Simulation summary

## tetragonal IrRh5Pt4 (space group P4/mmm), substitutional Ag impurity at the Rh site (site 2 of 3), 10% Ag
BEEF-vdW results
near-Fermi-level density of states (DOS, window half-width ≈ 0.4 eV): 1.519 states/eV per atom

## cubic AuCu7 (space group Fm-3m), neutral Au on the Cu site (next to 12 Cu), 32-atom cell, Cu-rich
optB86b-vdW results
remark: doubtful: it includes the strain energy of another functional's geometry
ΔE_f: -0.31 eV

## monoclinic Sr2YAgSe4 (space group P2/m)
PET-OMAD-S (machine-learned potential) results
bulk modulus B: 53 GPa

## FrAgSnCl5F (space group P1)
DFT-HSE06 results
CBM effective mass: 0.77 m0

## (10-10)-oriented hexagonal Sc2InN surface (space group P6_3/mmc), 5.6 Å film
DFT-PBEsol results
near-Fermi-level density of states (DOS, window half-width ≈ 0.2 eV): 0.909 states/eV per atom

## hexagonal WRh3 (space group P6_3/mmc), substitutional Mg impurity at the W site, 1 in 6
DFT-HSE06 results
near-Fermi-level density of states (DOS, window half-width ≈ 0.4 eV): 0.506 states/eV per atom

## Pt2CuAl (space group P4/mmm), Sc substituting for Pt, 1 in 16
r2SCAN+SOC results
near-Fermi-level density of states (DOS, window half-width ≈ 0.4 eV): 0.279 states/eV per atom

## anatase titanium dioxide, substitutional Rh impurity at the Ti site, 1 in 10
PBEsol+SOC results
remark: doubtful: the moment doesn't fit the electron count, so bands are partly filled on this k-mesh
total magnetic moment per cell: 0.834 μB
maximum site-projected spin moment: 0.494 μB
maximum absolute m_orb over all atomic sites: 0.473 μB

## hexagonal Cs2Ni3S4 (space group P6_3/mmc), substitutional Bi impurity at the Ni site, 1 in 12
DFT-r2SCAN results
ΔE_sub: 2.42 eV

## triclinic V2Pt2S3Se5 (space group P1), substitutional Cr impurity at the vanadium site (next to 3 S and 3 Se), 1 in 4
rVV10 results
near-Fermi-level density of states (DOS, window half-width ≈ 0.4 eV): 0.404 states/eV per atom
spin polarization around the Fermi energy: 47.37 %
total magnetic moment per cell: 4.948 μB
maximum site-projected spin moment: 2.607 μB

## NbWS4 (space group R3m)
r2SCAN+D3(BJ) results
lattice parameter along the a axis: 3.248 Å
c-axis lattice parameter: 73.00 Å

## (110)-oriented cubic IrNiSi surface (space group F-43m), 11.5 Å film
DFT-PBEsol results
near-Fermi-level density of states (DOS, window half-width ≈ 0.2 eV): 0.580 states/eV per atom

## (111)-oriented cubic Co6BSn2 surface (space group Fm-3m), 4.3 Å film
r2SCAN+rVV10 results
work function φ: 4.58 eV

## LaRhIn2 (space group Cmcm), (001) surface, 11.9 Å film
HISS results
work function φ: 4.01 eV

## trigonal Cr3NbTi2N6 (space group P3m1), neutral Cr vacancy (site 2 of 3), 48-atom cell, from the pure elements
DFT-PBEsol results
ΔE_f: 1.18 eV

## MgHg4Se3STe (space group C2221)
MS1 results
remark: doubtful: it includes the strain energy of another functional's geometry
formation enthalpy: -0.45 eV atom⁻¹

## tetragonal indium bismuthide (InBi) (space group P4/nmm), substitutional Te impurity at the Bi site, 1 in 16
DFT-PBEsol results
ΔE_sub: -0.35 eV

## Ni6CuAgAl4 (space group I4/mmm)
DFT (LDA) results
formation enthalpy: -0.45 eV atom⁻¹

## RaAgSF (space group P4/nmm), Hg substituting for Ag, 1 in 8
DFT-r2SCAN results
ΔE_sub: 1.06 eV

## cubic RhPtSi (space group F-43m)
DFT-r2SCAN results
lattice parameter along the a axis: 5.620 Å

## triclinic HfPt2Se4TeS (space group P1)
DFT (LDA) results
remark: doubtful: it includes the strain energy of another functional's geometry
formation enthalpy: -0.66 eV atom⁻¹

## MgLaYAg (space group P4mm), (110) surface, 5.3 Å film
MS-PBEl results
near-Fermi-level density of states (DOS, window half-width ≈ 0.2 eV): 0.876 states/eV per atom

## (10-10)-oriented hexagonal ScAgGa surface (space group P-62m), 6.4 Å film
DFT-r2SCAN results
mean nearest-neighbor separation: 2.723 Å
height difference between the highest and lowest nuclei in the film: 4.753 Å
minimum distance between any two atoms: 2.661 Å

## (010)-oriented orthorhombic TaWMo2 surface (space group Imm2), 6.7 Å film
HISS results
near-Fermi-level density of states (DOS, window half-width ≈ 0.2 eV): 0.758 states/eV per atom